DFT results

the splitting of surface-bound AlH(acac) into AlH and acac adsorbates on the CoAl(110) surface terminated by aluminum and cobalt (acac: acetylacetonate) was studied in RPBE//rev-vdW-DF2 (remark: this method puts whole depositions too far uphill), where its surface reaction energy ΔE, each adsorbate in its own cell equals 2.05 eV. The reaction [C4H10O3P]H* + Hf(MeCp)2Me(OMe) → [C4H10O3P]Hf(MeCp)2(OMe)* + CH4 (Hf(MeCp)2Me(OMe) = methoxo(methyl)bis(methylcyclopentadienyl)hafnium) at a full inhibitor layer of butylphosphonic acid (bound by BuPO3H2 + OH* → PC4H10O3* + H2O; 3.3 per nm²) on amorphous HfO2 with 6.7 OH per nm² (1.19 nm² cell) was studied in ωB97M-V//r2SCAN+rVV10 (remark: not checked against measurements; one patch of a glass that a learned potential made; other bonds change too), where its reaction energy from the separated reactants to the adsorbed products equals -1.42 eV and its overall reaction energy, separated reactants to separated products equals -2.27 eV. Within rev-vdW-DF2//r2SCAN+rVV10, the reaction [C6H6N]* + MoCl5 → Cl* + [C6H6N]MoCl4 at a full inhibitor layer of aniline (bound by aniline → C6H6N* + ½ H2; 4.3 per nm²) on bare NiAl(110) (0.92 nm² cell) (remark: not checked against measurements; other bonds change too) is found to have a reaction energy from the separated reactants to the adsorbed products of -1.34 eV and an overall reaction energy, separated reactants to separated products of -0.38 eV. The etch step *MoOCl + *Cl → MoOCl2(g) (the Mo is an adatom, and takes Cl from the terrace) on Cl-covered Mo(110) (3.6 Cl atoms per nm² on the terrace) (1.12 nm^2 surface supercell) was studied in r2SCAN+rVV10 (remark: not checked against measurements), where its reaction energy, final state the adsorbed product in its most stable form found equals 0.42 eV.